1. o-Hf₀.₅Zr₀.₅O₂ (Pca2₁, polar), film constrained in plane to the (111) net of the polar phase, biaxially strained by 0%, own lowest-energy orientation, alloy modeled by one Hf₁₆Zr₁₆O₆₄ SQS: DFT-r2SCAN (remark: not checked against measurements) energy relative to the polar orthorhombic Pca2_1 film 0.0 meV per formula unit
2. antipolar Pbca phase of HfO₂ with uncompensated oxygen vacancies at 3.12% of the oxygen sites, constrained to polar-phase (111) (ε_biaxial = -2%), own most stable orientation, Hf₃₂O₆₂ per cell: DFT-PBEsol (remark: not checked against measurements) energy relative to the polar orthorhombic Pca2_1 film -24.3 meV per formula unit
3. Ba-doped orthorhombic Pbcn HfO₂ with 3.12% of cation sites doped and charge-compensating O vacancies on 1.56% of O sites, film constrained in plane to the (111) net of the polar phase, biaxially strained by +3%, own lowest-energy orientation, alloy modeled by one Hf₃₁BaO₆₃ SQS: DFT-PBEsol (remark: not checked against measurements) energy relative to the polar orthorhombic Pca2_1 film 26.6 meV per formula unit
4. antipolar orthorhombic (Pbca) ZrO2 with Y on 6.25% of the cation sites and compensating vacancies on 1.56% of the O sites, clamped to the polar phase's (001) plane at 0% biaxial strain, in its own lowest orientation, one quasi-random Zr30Y2O63 cell: r²SCAN+rVV10 (remark: not checked against measurements) energy relative to the polar orthorhombic Pca2_1 film -7.2 meV per formula unit
5. antipolar orthorhombic Pbca Hf₀.₅Zr₀.₅O₂ with a titanium cation fraction of 6.25%, film constrained in plane to the (001) net of the polar phase, biaxially strained by -2%, own lowest-energy orientation, alloy modeled by one Hf₁₅Zr₁₅Ti₂O₆₄ SQS: HSE06 on r²SCAN+rVV10 geometries (remark: not checked against measurements) energy relative to the polar orthorhombic Pca2_1 film -36.9 meV per formula unit
6. (Y, Nb) co-doped monoclinic ZrO₂ (P21/c) with 6.25% Y and 6.25% Nb on the cation sites, film constrained in plane to the (001) net of the polar phase, biaxially strained by 0%, own lowest-energy orientation, alloy modeled by one Zr₂₈Y₂Nb₂O₆₄ SQS: DFT-PBEsol (remark: not checked against measurements) energy relative to the polar orthorhombic Pca2_1 film -41.1 meV per formula unit
7. orthorhombic antipolar polymorph of HfO₂ with Pbca symmetry, polar-phase (011) in-plane lattice, ε∥ = +3%, this phase in its lowest-energy epitaxial orientation: HSE06 on r²SCAN+rVV10 geometries (remark: not checked against measurements) energy relative to the polar orthorhombic Pca2_1 film 12.7 meV per formula unit
8. Sr-doped monoclinic ZrO₂ (P21/c) with Sr on 3.12% of cation sites and charge-compensating vacancies on 1.56% of O sites, film constrained in plane to the (001) net of the polar phase, biaxially strained by +1%, own lowest-energy orientation, alloy modeled by one Zr₃₁SrO₆₃ SQS: HSE06 on r²SCAN+rVV10 geometries (remark: not checked against measurements) energy relative to the polar orthorhombic Pca2_1 film -45.3 meV per formula unit
9. vacancy-compensated Mg-doped Pca2₁ HfO₂, Mg on 3.12% of cation sites and vacancies on 1.56% of O sites, film constrained in plane to the (001) net of the polar phase, biaxially strained by 0%, own lowest-energy orientation, alloy modeled by one Hf₃₁MgO₆₃ SQS: DFT-r2SCAN (remark: not checked against measurements) energy relative to the polar orthorhombic Pca2_1 film 0.0 meV per formula unit
10. antipolar orthorhombic (Pbca) Hf0.5Zr0.5O2 with Mg on 3.12% of the cation sites and compensating vacancies on 1.56% of the O sites, clamped to the polar phase's (001) plane at +2% biaxial strain, in its own lowest orientation, one quasi-random Zr16Hf15MgO63 cell: DFT-PBEsol (remark: not checked against measurements) energy relative to the polar orthorhombic Pca2_1 film -20.8 meV per formula unit
11. antipolar orthorhombic Pbca ZrO₂ with a silicon cation fraction of 6.25%, film constrained in plane to the (001) net of the polar phase, biaxially strained by -3%, own lowest-energy orientation, alloy modeled by one Zr₃₀Si₂O₆₄ SQS: DFT-PBEsol (remark: not checked against measurements) energy relative to the polar orthorhombic Pca2_1 film -22.0 meV per formula unit
12. Gd-doped monoclinic Hf₀.₅Zr₀.₅O₂ (P21/c) with Gd on 6.25% of cation sites and charge-compensating vacancies on 1.56% of O sites, film constrained in plane to the (001) net of the polar phase, biaxially strained by +1%, own lowest-energy orientation, alloy modeled by one Hf₁₅Zr₁₅Gd₂O₆₃ SQS: DFT-PBEsol (remark: not checked against measurements) energy relative to the polar orthorhombic Pca2_1 film -40.3 meV per formula unit